orthorhombic O7 Y2 Zr2 in Ama2, orthorhombic was studied in HSE06, where its static ε_r equals 24.4.
Within r2SCAN, monoclinic Hf1 O6 Ta1 Y1 in P21/c, monoclinic is found to have a static ε_r of 19.6.
pseudobrookite Sc2TiO5 was studied in HSE06, where its static ε_r equals 20.4.
tetragonal DyNbO4 was studied in r2SCAN, where its static ε_r equals 18.6. As measured, DyNbO4 (C2/c) has a static permittivity of 17.8 (ceramic, microwave frequency (GHz)).
Within r2SCAN, monoclinic Y2O3 in C2/m, monoclinic is found to have a static ε_r of 20.6. In the lab, Y2O3 (Ia-3) shows a static permittivity of 15 (approximate value).
Within HSE06, calcium ferrite-type MgAl2O4 in Pnma is found to have a static ε_r of 15.3. As measured, MgAl2O4 (spinel, Fd-3m) has a static permittivity of 8.6 (at 1 MHz).
Within HSE06, monoclinic Mg4 O10 Ti3 in C2, monoclinic is found to have a static ε_r of 21.0.
LiInHfZrS6 in C2/c was studied in r2SCAN+rVV10, where its static ε_r equals 21.8.
Within r2SCAN, with HSE06's ε∞, pyrochlore Gd2Zr2O7 is found to have a static ε_r of 39.2. In experiments on it, the static permittivity is 33 (pyrochlore).
YNbO4 in P2/c was studied in r2SCAN, where its static ε_r equals 16.6.
pyrite-type SiO2 in Pa-3, cubic was studied in PBE0, where its static ε_r equals 14.0. Measurements on SiO2 (amorphous, quartz glass) find a static permittivity of 3.8.
tetragonal Ge2 Hf1 O6 in P42/mnm, tetragonal was studied in r2SCAN, where its static ε_r equals 19.3.
Within r2SCAN, cubic F6 Ga1 Na1 Rb1 Tl1 in F-43m, cubic is found to have a static ε_r of 10.9.
tetragonal Ba2 O5 Sr1 in I4/mmm, tetragonal was studied in r2SCAN, where its static ε_r equals 27.7.
Within r2SCAN, orthorhombic O7 Pb2 Si2 Zn1 in Fddd, orthorhombic is found to have a static ε_r of 25.1.